Calculated properties

tetragonal VGa in P4/mmm by DFT-r2SCAN → maximum magnetic moment on an individual atom 1.75 Bohr magnetons, magnetic polarization J 0.00 T, absolute DOS spin polarization at EF 0.00 %, energy of the lowest non-ferromagnetic order relative to the ferromagnetic state -93 meV per magnetic atom
orthorhombic HfMoAl(0 0 1) surface in Imma by DFT-r2SCAN → γ_surf 2.45 J/m^2
MgGa2SnN4 in Pc by r2SCAN+rVV10 → net magnetization 0.00 μB per atom
cubic Ti3Zn2O in P4132 by DFT-PBEsol → compression modulus 160 GPa
cubic Mo3Co2N(1 1 0) surface in P4132 by RPBE (remark: on the Co side of (110), next to Co and Mo) → dissociation barrier of adsorbed CO (RPBE) 0.64 eV, CO dissociation TS energy (RPBE) -1.32 eV, RPBE energy of CO fragments coadsorbed on neighboring sites -2.65 eV
cubic Re2Co21B6 in Fm-3m by DFT-r2SCAN → G-modulus 113 GPa, Young modulus 297 GPa
HfSi2 in Fddd by DFT-r2SCAN → compression modulus 141 GPa
A15 Nb3Bi(1 0 0) surface by DFT-r2SCAN (remark: on (100), next to Nb) → activation barrier Ea for CH4(ads) dissociation calculated with the r2SCAN functional 0.45 eV, r²SCAN barrier height Eb for dissociative chemisorption of gaseous CH4 0.274 eV, adsorption energy ΔE_ads of CH4 dissociated into neighboring fragments, calculated with r2SCAN -0.62 eV, TS energy for CH4 bond scission calculated with the r2SCAN meta-GGA 0.27 eV
monoclinic Cu(CO)(HSO4) in P21/c by r2SCAN+rVV10 → compression modulus 15 GPa
rhombohedral BiScS3 in R3c by DFT-r2SCAN → net magnetization 0.00 μB per atom
Ba2(O2)F2 in C2/m by DFT-HSE06 → net magnetization 0.00 μB per atom
orthorhombic BiSb3S6(0 0 1) surface in Pmc21 by r2SCAN+rVV10 (remark: from the mean of two unlike faces) → EA (semi-local DFT) 4.22 eV, E_vac − E_VBM (semilocal DFT) 5.63 eV
RbCu3S2 in C2/m by DFT-HSE06 → theoretical minimum direct band gap 1.61 eV, theoretical band gap with SOC 1.58 eV
tetragonal potassium peroxochromate (K3Cr(O2)4) in I-42m by r2SCAN+U → formation energy from the elements -1.30 eV per atom
cubic PrTh31 in Pm-3m, spin-paired calculation by DFT-r2SCAN → volume per atom 32.3 Å^3/atom
orthorhombic Pd4Au3 in Immm, B in an interstitial position by DFT-r2SCAN → B binding energy (one added atom) 0.89 eV, excess volume of the cell with one added B atom over the pristine cell 9.1 Å3, M_tot(host cell + one B atom) − M_tot(host cell) 0.00 Bohr magnetons